compound & space group & theory & remark & ΔH$_{mix}$ relative to AuAg$_{2}$In$_{2}$ (I4mm) and AuAg$_{2}$Sn$_{2}$ (I4mm) [meV atom⁻¹] \\
\hline
SnIn$_{3}$Ag$_{4}$Au$_{2}$ & Amm2, no. 38 & PET-OMat-S (machine-learned potential) & doubtful: the cell and its end members may not have kept one structure & 14.26 \\
Sn$_{3}$InAg$_{4}$Au$_{2}$ & Amm2, no. 38 & PBEsol & doubtful: the cell and its end members may not have kept one structure & 6.961 \\